Calculated properties

crystal  space group  functional  formation enthalpy [eV per atom]  experimental value
ε-zinc dihydroxide  -  r²SCAN+D4  -1.3  formation enthalpy -644 kJ/mol (orthorhombic)
monoclinic BaBS3  P2_1/c  DFT (r2SCAN)  -1.3  -